Computed values

HSE06 on r2SCAN geometries run on an extra Rh atom in hydrogenated amorphous silicon carbonitride (SiCN:H) with 21% H, Fermi level at mid-gap (remark: not checked against measurements; the glass is a bond-switching model; no lower charge was tried; the guest binds to a flaw of the glass in some cells) finished: most stable charge state = -1 e
HSE06 on r2SCAN geometries run on gallium antimonide [F4̄3m], interstitial O at the core of the 30° Shockley partial dislocation with Ga core atoms, Burgers vector 1/6⟨112⟩, line along ⟨110⟩, glide plane (111), core structure: glide set, with its core atoms paired along the line, one defect per 17.3 Å of line (remark: not checked against measurements; an electronic state is unsure) finished: equilibrium charge state q at the dislocation core for EF = E_VBM + Eg/2 = 0.00 e, lowest-formation-energy charge state in the bulk crystal, EF at midgap = 0.00 e
HSE06 on r2SCAN geometries run on InP [F-43m], In vacancy at the In core of the 30° Shockley partial, Burgers vector 1/6⟨112⟩, line along ⟨110⟩, glide plane (111), core structure: glide set, with its core atoms paired along the line, one defect per 16.7 Å of line (remark: not checked against measurements; a neighbour fills the vacancy at the core or in the bulk) finished: most stable charge state at the dislocation core with the Fermi level 65% of the way up the gap = 1 e, thermodynamically stable defect charge state in bulk, EF at 65% of the band gap above the VBM = 1 e, charge transition level ε(+3/+1) in the bulk, relative to the VBM = 0.39 eV, charge transition level ε(+1/-3) in the bulk, relative to the VBM = 1.08 eV
DD-PBE0 on r2SCAN geometries run on Sn interstitial in a-Zr₂Al₂O₇, EF at midgap (remark: not checked against measurements; a learned potential made the glass) finished: most stable charge state = 4 e
PBEsol on r2SCAN geometries run on an extra Ga atom in amorphous La2Si2O7, Fermi level at mid-gap (remark: not checked against measurements; a learned potential made the glass) finished: most stable charge state = 3 e
DD-PBE0 on r2SCAN geometries run on an extra Ge atom in amorphous Ta3N5, Fermi level at mid-gap (remark: not checked against measurements; a learned potential made the glass) finished: most stable charge state = 4 e
DD-PBE0 on r2SCAN geometries run on an extra Ni atom in amorphous SiO2 of low density, Fermi level at mid-gap (remark: not checked against measurements; the glass is a bond-switching model; a higher charge may be more stable) finished: most stable charge state = 1 e
r2SCAN run on Nb-atom interstitial in amorphous SiCN:H film material with hydrogen concentration of 39 at.%, EF at midgap (remark: not checked against measurements; the glass is a bond-switching model; no lower charge was tried) finished: most stable charge state = 0.00 e
r2SCAN+rVV10 on r2SCAN geometries run on one excess Ti atom in methyl-terminated silicate glass (SiCOH) having 2 methyl groups per 3 Si atoms, EF at midgap (remark: not checked against measurements; the glass is a bond-switching model; a higher charge may be more stable) finished: most stable charge state = 1 e
HSE06 on r2SCAN geometries run on silicon carbide [F4̄3m], V_C defect at the 30° Shockley partial with Si core, Burgers vector 1/6⟨112⟩, line along ⟨110⟩, glide plane (111), core structure: glide set, with its core atoms paired along the line, one defect per 12.3 Å of line (remark: not checked against measurements) finished: equilibrium charge state q at the dislocation core for EF = E_VBM + Eg/2 = 1 e, lowest-formation-energy charge state in the bulk crystal, EF at midgap = 2 e, (+2/+1) transition level above the bulk valence band maximum for the defect at the dislocation core = 1.03 eV, (+1/0) transition level above the bulk valence band maximum for the defect at the dislocation core = 1.18 eV, charge transition level ε(+2/+1) in the bulk, relative to the VBM = 1.75 eV, charge transition level ε(+1/0) in the bulk, relative to the VBM = 1.82 eV
HSE06 on r2SCAN geometries run on silicon [Fd3̄m], gold interstitial at the Lomer edge dislocation, Burgers vector 1/2⟨110⟩, line along ⟨110⟩, glide plane (001), core structure: 5/7 ring, one defect per 15.4 Å of line (remark: not checked against measurements; the crystal between the cell's cores is strongly sheared) finished: equilibrium charge state q at the dislocation core for EF = E_VBM + Eg/2 = 0.00 e, lowest-formation-energy charge state in the bulk crystal, EF at midgap = 1 e, (+1/0) transition level above the bulk valence band maximum for the defect at the dislocation core = 0.57 eV, (0/-1) transition level above the bulk valence band maximum for the defect at the dislocation core = 0.68 eV, charge transition level ε(+1/-1) in the bulk, relative to the VBM = 0.95 eV
DD-PBE0 on r2SCAN geometries run on an extra La atom in amorphous Y2Si2O7, Fermi level at mid-gap (remark: not checked against measurements; a learned potential made the glass) finished: most stable charge state = 3 e
DD-PBE0 on r2SCAN geometries run on amorphous BN (sp²-bonded) containing one interstitial Y atom, EF at midgap (remark: not checked against measurements; the glass is a bond-switching model) finished: most stable charge state = 1 e
HSE06 on r2SCAN geometries run on GaP [F-43m], Ni on Ga's site at the Ga core of the perfect 60° dislocation, Burgers vector 1/2⟨110⟩, line along ⟨110⟩, glide plane (111), core structure: glide set, with a 5/7 ring and a single period, one defect per 15.4 Å of line (remark: not checked against measurements) finished: equilibrium charge state q at the dislocation core for EF = E_VBM + Eg/2 = 0.00 e, lowest-formation-energy charge state in the bulk crystal, EF at midgap = -1 e, (0/-2) transition level above the bulk valence band maximum for the defect at the dislocation core = 1.18 eV, charge transition level ε(0/-1) in the bulk, relative to the VBM = 0.38 eV, charge transition level ε(-1/-2) in the bulk, relative to the VBM = 1.64 eV
HSE06 on r2SCAN geometries run on boron arsenide [F4̄3m], N substituting for As at the B core of a 90° Shockley partial, Burgers vector 1/6⟨112⟩, line along ⟨110⟩, glide plane (111), core structure: glide set, with the double-period reconstruction, one defect per 13.5 Å of line (remark: not checked against measurements) finished: equilibrium charge state q at the dislocation core for EF = E_VBM + Eg/2 = 0.00 e, lowest-formation-energy charge state in the bulk crystal, EF at midgap = 0.00 e, (+1/0) transition level above the bulk valence band maximum for the defect at the dislocation core = 0.17 eV
HSE06 on r2SCAN geometries run on CdTe [F-43m], S on Te's site at the Cd core of the 30° Shockley partial, Burgers vector 1/6⟨112⟩, line along ⟨110⟩, glide plane (111), core structure: glide set, unreconstructed, one defect per 18.5 Å of line (remark: not checked against measurements) finished: equilibrium charge state q at the dislocation core for EF = E_VBM + Eg/2 = 0.00 e, lowest-formation-energy charge state in the bulk crystal, EF at midgap = 0.00 e